Simulation summary

formula; system; method; remark; result
bare (100) face of TiN; "reaction Mo(cht)(CO)3 → C10H7MoO3* + H* (by C-H scission, on the surface's metal atoms; Mo(cht)(CO)3 = tricarbonyl(cycloheptatriene)molybdenum) at a full inhibitor layer of bis(dimethylamino)dimethylsilane (bound by SiMe2(NMe2)2 → SiC4H12N* + C2H6N*; 1.1 per nm²), less one molecule per cell,, slab cell with a surface area of 1.78 nm²"; r2SCAN+rVV10; -; "transition-state Bader charge of the reacting C atom -0.33 e; transition-state Bader charge of the reacting H atom -0.32 e"
amorphous SiO2 with 4.1 OH per nm²; "reaction [C10H22Si]H* + RuO4 → [C10H22Si]ORuO2(OH)* at a full inhibitor layer of (dimethylamino)dimethyl(octyl)silane (bound by SiMe2(nOct)(NMe2) + H* → SiC10H23* + C2H7N; 2.8 per nm²), less one molecule per cell,, 1.45 nm² cell"; r2SCAN+rVV10; "one patch of a glass that a learned potential made; the reference layer relaxed to a lower form; the slab has a lower form"; "transition-state Bader charge of the reacting C atom -0.09 e; transition-state Bader charge of the reacting H atom 0.37 e"
Pt(111) (clean surface); "reaction Ru(cymene)(chd) → C16H21Ru* + H* (by C-H scission; Ru(cymene)(chd) = (1,3-cyclohexadiene)(p-cymene)ruthenium), slab cell with a surface area of 1.07 nm²"; r2SCAN+rVV10; "crowded by its periodic images; its electronic state is in doubt"; "transition-state Bader charge of the reacting C atom -0.13 e; transition-state Bader charge of the reacting H atom 0.01 e"
bare Ru(0001); "reaction Ru(tmm)(CO)3 → Ru(tmm)(CO)2* + CO* (Ru(tmm)(CO)3 = tricarbonyl(trimethylenemethane)ruthenium) at a full inhibitor layer of 1-hexene (bound by BuCHCH2 → C6H11* + ½ H2; 4.4 per nm²), less one molecule per cell,, 1.57 nm² cell"; r2SCAN+rVV10; "other bonds change too; the inhibitors move aside, over an unknown barrier"; transition-state Bader charge of the reacting C atom 0.58 e
amorphous WO₃ with an OH density of 4.1 nm⁻², as a model of native W oxide; "reaction O-[C6H11]* + MoO2Cl2 → O-MoOCl2(O[C6H11])* at a full inhibitor layer of 3-hexyne (bound by hexyne + H* → C6H11*; 2.7 per nm²), less one molecule per cell,, slab cell with a surface area of 1.46 nm²"; r2SCAN+rVV10; one patch of a glass that a learned potential made; "transition-state Bader charge of the reacting C atom 0.78 e; transition-state Bader charge of the reacting Mo atom 2.62 e"
Cu(111) (clean surface); "reaction C6H9* + H2O → BuCCH + OH* at a full inhibitor layer of 1-hexyne (bound by BuCCH → C6H9* + ½ H2; 6.1 per nm²), slab cell with a surface area of 1.48 nm²"; r2SCAN+rVV10; -; "transition-state Bader charge of the reacting C atom -0.59 e; transition-state Bader charge of the reacting O atom -1.12 e; transition-state Bader charge of the reacting H atom 0.39 e"
bare cubic TaN(100), distorted; "reaction Hf(NMe2)4 → C8H23HfN4* + H* (by C-H scission, on the surface's metal atoms; Hf(NMe2)4 = tetrakis(dimethylamido)hafnium) at a full inhibitor layer of bis(dimethylamino)dimethylsilane (bound by SiMe2(NMe2)2 → SiC4H12N* + C2H6N*; 1.3 per nm²), less one molecule per cell,, 1.54 nm² cell"; r2SCAN+rVV10; the ideal slab's distortion is peculiar to this cell; "transition-state Bader charge of the reacting C atom 0.10 e; transition-state Bader charge of the reacting H atom -0.22 e"
W(110) (clean surface); "reaction ZrCp(NMe2)3 → C11H22N3Zr* + H* (by C-H scission; ZrCp(NMe2)3 = (cyclopentadienyl)tris(dimethylamido)zirconium) at a full inhibitor layer of aniline (bound by aniline → C6H6N* + ½ H2; 2.7 per nm²), less one molecule per cell,, slab cell with a surface area of 1.48 nm²"; r2SCAN+rVV10; -; "transition-state Bader charge of the reacting C atom -0.56 e; transition-state Bader charge of the reacting H atom -0.19 e"
Ta(110) (clean surface); "reaction Ru(tmm)(CO)3 → C7H5O3Ru* + H* (by C-H scission; Ru(tmm)(CO)3 = tricarbonyl(trimethylenemethane)ruthenium), slab cell with a surface area of 1.23 nm²"; r2SCAN+rVV10; -; "transition-state Bader charge of the reacting C atom -0.64 e; transition-state Bader charge of the reacting H atom -0.22 e"